Calculated properties

## Ca4Zn3Sn (space group R-3m, no. 166)
DFT (r2SCAN) results
mean atomic volume: 25 A^3/atom

## Ru2RhPt (space group P4mm)
DFT (r2SCAN) results
mean atomic volume: 14 A^3/atom

## Sr2Cu2Zn (space group C2/m)
BEEF-vdW results
mean atomic volume: 26 A^3/atom

## Ag2AuIn (space group P3m1, no. 156)
PET-OMAD-S (machine-learned potential) results
mean atomic volume: 18 A^3/atom

## Na2CdSnSe4 (space group I-42m)
PET-OMAD-S (machine-learned potential) results
mean atomic volume: 24 A^3/atom

## HfZrTiPd2Ni2As4 (space group Pm, no. 6)
PET-OMat-S (machine-learned potential) results
mean atomic volume: 17 A^3/atom

## SrMnRhGe2 (space group I-4m2, no. 119)
DFT (PBEsol) results
mean atomic volume: 18 A^3/atom

## Sr2GeO4 (strontium orthogermanate) (space group Fddd, no. 70)
MACE-MPA-0 (machine-learned potential) results
mean atomic volume: 17 A^3/atom

## La3NiIr2Zn3 (space group P-62m)
MS-B86bl results
mean atomic volume: 20 A^3/atom

## Cd3Hg2SeTe4 (space group Cm, no. 8)
PET-MAD-S 1.6 (machine-learned potential) results
mean atomic volume: 34 A^3/atom

## Sc5Pd4Au (space group P4/mmm, no. 123)
DFT (r2SCAN) results
mean atomic volume: 18 A^3/atom

## SbTeBr (space group P3m1, no. 156)
r2SCAN+D3(BJ) results
mean atomic volume: 33 A^3/atom

## CSi3 (space group Pmmn, no. 59)
DFT (r2SCAN) results
mean atomic volume: 15 A^3/atom

## Sc4RhPd2Au (space group R-3m)
PET-OMAD-S (machine-learned potential) results
mean atomic volume: 17 A^3/atom

## Ag3Cu7 (space group P4/mmm, no. 123)
r2SCAN+rVV10 results
mean atomic volume: 13 A^3/atom

## Pd5AgZn4 (space group P4/mmm)
DFT (PBEsol) results
mean atomic volume: 14 A^3/atom